We ran r2SCAN on HSE06 geometries on Mg substituting for Ga adjacent to Mg substituting for Ga in monoclinic Ga2O3 (charge 0, spin 1, on the Ga site with 4 O at a mean 1.84 Å and the Ga site with 6 O at a mean 2.00 Å, about C1 symmetry, nucleus: Ga with 4 O at 1.81 to 1.90 Å, 4.82 Å from the atom with the most spin) (remark: the isotropic part lacks core polarization; in a test radical the isotropic part was over 25% off the all-electron value) and found that its isotropic ⁶⁹Ga hyperfine coupling a is -33.3 MHz and its axial ⁶⁹Ga hyperfine coupling b (A∥ = a + 2b) is 0.54 MHz.
When an O atom (in CH3AlClO3; bonded to H and O; accepting an H bond from O, donating an H bond to Cl) of the adsorbed product of the step O-AlMeCl* + O3 → O-AlCl(CH2-OOOH)* (earlier: AlMe2Cl monomer binds at O-H and loses Me as CH4) on hydroxylated alpha-phase Al2O3 (0001) with 15.3 × 10¹⁴ bridging OH groups per cm² (adsorption density 0.73 nm⁻²) is calculated with r2SCAN ΔSCF on r2SCAN+rVV10 geometries (remark: its lab check passed, but had no case like this; the product may have lower forms), the initial-state part of the O 1s shift (relative to the substrate's own line) is 2.80 eV.
We ran DFT (r2SCAN) on dissolved Zn in CoSi2 in Fm-3m (rich limits set by the pure elements or spontaneous vacancies, ignoring other compounds) (remark: not checked against measurements) and found that its equilibrium activation energy of diffusion as an interstitial, from its most stable site (Co-rich) is 3.64 eV and its equilibrium activation energy of diffusion as an interstitial, from its most stable site (Si-rich) is 3.61 eV.
We ran HSE06 on r2SCAN+rVV10 geometries on La,P-codoped polar orthorhombic HfO2 (Pca2₁) with 3.12% La and 3.12% P on the cation sites (fully relaxed, one Hf30LaPO64 SQS, uniform switching through the tetragonal P4_2/nmc structure) (remark: the tetragonal structure is distorted) and found that its calculated band gap (at the transition state) is 6.0 eV.
We ran PBEsol ΔSCF on r2SCAN+rVV10 geometries on a Cl atom (bonded to Ga of the surface) of reacted SiCl4 (split into Cl3Si (on Ga and N) and Cl (on Ga)) on clean GaN(10-10) surface (adsorption density 1.01 nm⁻²) (remark: not checked against measurements; other products may be lower) and found that its core-level Cl 2p3/2 binding-energy shift (relative to Cl bonded to Si in gaseous SiCl4) is -3.29 eV.
We ran DFT (r2SCAN) on Co substituting for Hf in zircon-type HfO4Si (M_tot = 6 μ_B at q = +1, M_tot = 5 μ_B at q = 0) (remark: the same atoms are lower as another defect; the spin is unsure; one charge would lose its carrier to a band; depends on the cell's size) and found that its mass-weighted displacement ΔQ between the charge states (+1/0) is 0.45 amu^½ Å and its largest displacement of an atom between the charge states (+1/0) is 0.01 Å.
When the initial complex of NbHCl4 with BH3 on the gas-phase ligand-exchange pathway to NbH2Cl3 + BH2Cl (spin multiplicity 1) is calculated with ωB97X-D3(BJ), the H-B Mayer bond order (additional bond between the two reactants) is 0.64 and the total Hirshfeld charge on the first reactant's atoms is 0.11 e.
When the gas-phase adduct of Al(CH3)2Cl with PH3 preceding protonolysis to Al(CH3)2(PH2) and HCl (spin multiplicity 1) is calculated with PW6B95-D3(BJ)//ωB97X-D3(BJ) (remark: not checked against measurements), the enthalpy at 298 K relative to the separated reactants is -49.7 kJ/mol.
We ran DFT (r2SCAN) on a Ga atom (bonded to 5 O; 2.73 Å from the defect) at interstitial H (charge -1; as a hydroxyl; nearest metals Zn at 2.2 Å, Zn at 2.5 Å, Ga at 2.5 Å, Ga at 2.7 Å and Ga at 2.7 Å) in amorphous Ga-Zn-O with Ga:Zn = 2:1 (remark: not checked against measurements; a learned potential made the glass; the structure isn't a minimum in HSE06; metals trap two of the electrons; includes a lasting rearrangement of the glass; without the cell's charged background, about 0.2 eV higher per unit of positive charge; with the core hole its sign may differ) and found that its initial-state Ga 1s binding-energy shift (relative to its element's mean in the defect-free film) is -0.22 eV and its initial-state Ga 1s binding-energy shift (relative to the same atom without the defect) is -0.14 eV.
We ran dielectric-dependent r2SCAN hybrid on r2SCAN geometries on Sc substituting for Si at the C core of a 90° Shockley partial in CSi in F-43m (Burgers vector 1/6⟨112⟩, line along ⟨110⟩, glide plane (111), core structure: glide set, with the double-period reconstruction, one defect per 12.3 Å of line) (remark: the same calculation in r2SCAN missed its lab check in Si) and found that its binding energy to the dislocation (positive if they attract, Fermi level at mid-gap, charge 0 at the core and -1 in the bulk) is 1.56 eV.
When an O atom (bonded to 1 In, 1 Ga and 1 Zn; 3.33 Å from the defect) at an O vacancy with one H 2.7 Å away (charge -1; as H on metal; the missing O was bonded to 1 In and 2 Zn; the metals nearest to the vacant site are Zn at 1.2 Å, Zn at 1.8 Å, In at 2.3 Å, Ga at 2.9 Å and Ga at 2.9 Å) in amorphous InGaZnO4 (a-InGaZnO4) is calculated with LAK on r2SCAN geometries (remark: such values missed their lab check; a learned potential made the glass; metals trap two of the electrons, and in HSE06 such forms are almost never as stable as charge +1), the quadrupole coupling C_Q of ¹⁷O is 4.47 MHz.
When an oxygen–yttrium divacancy in C-type O3Y2 (charge 0, spin 1/2, on the Y site with 6 O at a mean 2.28 Å, about C1 symmetry, nucleus: O with 3 Y at 2.12 to 2.22 Å, 3.28 Å from the atom with the most spin) is calculated with r2SCAN on HSE06 geometries (remark: this charge is never the stable one), the net spin on the atom (in its Voronoi cell) is 0.040 electrons.
When Si at the Σ11 (332) symmetric tilt grain boundary about [1-10] in bcc W (areal solute density 1/0.94 nm⁻²) is calculated with DFT (r2SCAN) (remark: only its sign was checked against measurements), the Rice-Wang change in the work of separation per solute atom (negative if embrittling) (solute left where the cleavage finds it) is -0.94 eV and the change in the work of separation per area (solute left where the cleavage finds it) is -0.16 J/m².
When the Rh_n cluster (n = 4) on a clean wurtzite ZnO(10-10) slab (most favorable adsorption geometry found, cluster unreacted with the surface) is calculated with HSE06+D3(BJ)//r2SCAN+rVV10 (remark: the same calculation in r2SCAN+rVV10 missed its lab check; the intact adatom is only metastable; its magnetic state differs between methods), the binding energy per atom against isolated adatoms (positive if bound) is 1.08 eV.
We ran DD-PBE0 on r2SCAN geometries on an extra Co atom in amorphous TiSi2O6 (charge 0, mean over cells' lowest sites) (remark: not checked against measurements; a learned potential made the glass; charge or spin leaves the guest in some cells; this method may prefer other sites) and found that its solution energy (against a free Co atom) is -1.38 eV.
When Ti_4 on clean Si(100)-p(2×2) with buckled dimers (most favorable adsorption geometry found, cluster unreacted with the surface) is calculated with rev-vdW-DF2 (remark: the same calculation in r2SCAN+rVV10 missed its lab check; may include a change of the surface itself; an atom lies within the surface; the intact adatom is only metastable; a much lower form may have been missed; rests on an intact structure that is metastable against reacting with the surface; the flat form isn't level), the energy to detach one atom as an isolated adatom is 0.50 eV.
When the aqueous reaction of H2O2 with Ge(OH)F2-GeH3 (a model cluster for germanium) that oxidizes the Ge–Ge bond (3 further explicit waters, etchant at 1 mol/L, a second alternative to the lowest path found, multistep oxidation) is calculated with PBE0-D3(BJ)/SMD//B3LYP-D4 (remark: this method missed its lab check; ωB97M-V's barriers for Ge and SiGe are far above those from measured etch rates), the Gibbs energy barrier at 25 °C (largest rise from the reactants or any minimum reached first) is 106.8 kJ/mol.
We ran LAK on r2SCAN geometries on a Ga atom (bonded to 4 O; 2.57 Å from the defect) at interstitial H (charge -1; as H on metal; nearest metals Zn at 1.8 Å, In at 1.9 Å, Ga at 2.6 Å, Ga at 3.0 Å and In at 3.0 Å) in amorphous In-Ga-Zn oxide (In:Ga:Zn = 3:2:1) (remark: such values missed their lab check; a learned potential made the glass; usually not the lowest form at this charge) and found that its quadrupole coupling C_Q of ⁷¹Ga is -19.9 MHz.
We ran RPBE on r2SCAN geometries on Y diffusing by the vacancy mechanism in NiSi2 in Fm-3m (substitutional on the Ni site, paired with V_Ni) (remark: not checked against measurements; activation energies built on it missed their lab check) and found that its migration barrier (in all three dimensions) is 3.05 eV and its top of the highest hop in which the guest moves (above the lowest guest-vacancy pair) is 3.05 eV.
We ran binary-encounter-Bethe (BEB) theory on G0W0 levels//ωB97X-D3(BJ) on gaseous SnMe(NMe2)3 (name: tris(dimethylamido)(methyl)tin) (remark: not checked against measurements) and found that its total electron-impact ionization cross section at 50 eV is 32.3 Å², its total electron-impact ionization cross section at 70 eV is 33.9 Å², its total electron-impact ionization cross section at 100 eV is 32.7 Å², its total electron-impact ionization cross section at 200 eV is 25.6 Å², its total electron-impact ionization cross section at 500 eV is 14.8 Å² and its total electron-impact ionization cross section at 1000 eV is 8.93 Å².
When an In atom (in a molecule with no bond to the surface; bonded to 3 C) of intact adsorbed InMe3 on Ru(0001), with a full layer of H in fcc hollows (coverage 0.99 per nm²) is calculated with r2SCAN ΔSCF on r2SCAN+rVV10 geometries (remark: its lab check passed, but had no case like this; its calibration, in a metal, may not carry over; a charge-transfer final state, so the main line may lie higher), the core-level In 3d5/2 binding energy (from the Fermi level, calibrated to one measured line) is 443.48 eV.
We ran DFT (r2SCAN) on As replacing Ga near the interface between a HfO2 overlayer and GaAs(110) (1.1 Å into the GaAs from interface 2, the lower (110) face of GaAs against HfO2, at a site bonded to 3 As + 1 O, Fermi level at the VBM of GaAs, against grey As and α-Ga) (remark: one site in one model; includes a wider rearrangement of the stack; the defect moves or rebonds away from this site; not converged with the cell's size; not checked against measurements) and found that its formation energy (charge -2) is 3.34 eV, its formation energy (charge -3) is 4.52 eV and its formation energy (charge -4) is 5.73 eV.
We ran DD-r2SCAN on Re substituting for W in 2H-Se2W (M_tot = 0 μ_B at q = +1, M_tot = 1 μ_B at q = 0) (remark: probably too deep) and found that its transition level above valence band (+1/0) is 1.08 eV and its transition level below conduction band (+1/0) is 0.37 eV.
When an O atom (bonded to 2 In and 2 Zn; 3.13 Å from the defect) at an O vacancy holding one H (charge +1; as H on metal; the missing O was bonded to 2 In and 1 Zn; nearest metals Zn at 2.0 Å, In at 2.1 Å, In at 2.5 Å, Zn at 2.8 Å and Zn at 3.2 Å) in amorphous In-Zn-O with In:Zn = 1:5 is calculated with LAK on r2SCAN geometries (remark: such values missed their lab check; a learned potential made the glass), the quadrupole coupling C_Q of ¹⁷O is 4.36 MHz.